Computed values

r²SCAN+rVV10 run on α-cristobalite SiO2(101) surface with 4.9 single silanol groups per nm², gain peak (mostly the O-H stretch of weakly hydrogen-bonded OH bonded to Si; the higher in wavenumber of 2 such) in the infrared difference spectrum (after less before, reacting groups only, field normal to the surface, 20 cm-1 line width) of the step O-H* + SiMe3Cl → O-SiMe2Cl* + CH4, supercell cross-section 1.6 nm² (remark: not checked against measurements; the product may have lower forms) finished: IR band strength gained per cell, quoted for a single line with the same peak height = 130 km/mol
r²SCAN+rVV10 run on clean Si(111)-2×2 with adatoms, gain peak (mostly the symmetric Ge-H stretch of GeH3 bonded to Si) in the infrared difference spectrum (after less before, reacting groups only, field normal to the surface, 20 cm-1 line width) of the step GeH4(g) → GeH3* + H* (at an adatom and the nearest rest atom (bare Si and bare Si)), supercell cross-section 1.5 nm² (remark: not checked against measurements; this method's intensities are noisy on Si and Ge, and weak ones by twofold or more; the product may have lower forms) finished: IR band strength gained per cell, quoted for a single line with the same peak height = 72 km/mol
r²SCAN+rVV10 run on surface-hydroxylated α-Al2O3(0001) with bridge-bonded OH at an areal density of 15.3 nm⁻², gain peak (mostly the O-H stretch of hydrogen-bonded OH bonded to two Al; the 3rd highest in wavenumber of 3 such) in the infrared difference spectrum (after less before, reacting groups only, field normal to the surface, 20 cm-1 line width) of the step O-H* + MoF6 → O-MoF5* + HF, supercell cross-section 1.4 nm² (remark: not checked against measurements; the product may have lower forms) finished: IR band strength gained per cell, quoted for a single line with the same peak height = 7.1 km/mol
r²SCAN+rVV10 run on β-Si3N4(0001) with 6.0 NH2 and 6.0 NH per nm², gain peak (mostly the C-O stretch of CO bonded to Mo; the lower in wavenumber of 2 such) in the infrared difference spectrum (after less before, reacting groups only, field normal to the surface, 20 cm-1 line width) of the step Mo(CO)6 → Mo(CO)5* + CO, 1.5 nm² cell (remark: not checked against measurements; the product may have lower forms) finished: IR band strength gained per cell, quoted for a single line with the same peak height = 620 km/mol